Calculated properties

We ran r²SCAN on the (114) surface of SrGe2 (I41/amd) and found that its work function Φ is 3.42 eV.
We ran r2SCAN+rVV10 on ordered CuTe₀.₅Se₁.₅ (Cc) and found that its net magnetization is 0.00 μ_B/atom.
When Hf4CdC3 (P63/mmc) is calculated with r²SCAN, the E_form is -0.88 eV/atom.
We ran strained cells' levels (r2SCAN, without spin-orbit coupling) on Sc3InSe6 (R3) and found that its CBM deformation potential E_def is 0.3 eV.
We ran r2SCAN+rVV10 on LiSb₄Te₇ (P3̄m1) and found that its middle principal plasma frequency normalised by the highest is 1, its α_sol (flat surface) is 43 %, its visible light transmittance of a film 10 nm thick is 10 %, its −ε′/ε″ (633 nm) is 0.00, its 633 nm reflectivity is 61 % and its ΔR between polarizations at 633 nm is 0 points.
We ran HSE on Sr₂PdO₃ (Immm) and found that its net magnetization is 0.00 μ_B/atom.
When CsCdP (P4/nmm) is calculated with MPB, on r2SCAN with the gap of HSE06, the minimum center-to-center spacing of two waveguides at a wavelength of 1550 nm is 1293 nm.
When Mg2ZnP2 (P3m1) is calculated with Meep, on r2SCAN with the gap of HSE06, the metalens zone efficiency at 633 nm is 82.8 %.